Simulation summary

tetragonal ordered Ba$_{0.5}$Sr$_{0.25}$Ca$_{0.25}$TiO$_{3}$ in I4/mmm, +2% (110) biaxial strain, out-of-plane dimension fixed by LDA → mean biaxial stress (tension positive) 8.372 GPa
cubic ZnCuRh$_{4}$O$_{8}$ in F$\bar{4}$3m, biaxial ε$_{∥}$ = -3.6%, (111) plane by PBE (remark: doubtful) → mean biaxial stress (tension positive) -7.831 GPa
Fe2CoPd2Ni3 in C2/m, -0.8% biaxial strain in the (010) plane by PBEsol (remark: doubtful) → mean biaxial stress (tension positive) -3.523 GPa
WMoO6 in P4/n, +2.4% biaxial strain in the (001) plane, other dimensions held by PBEsol → mean biaxial stress (tension positive) 2.767 GPa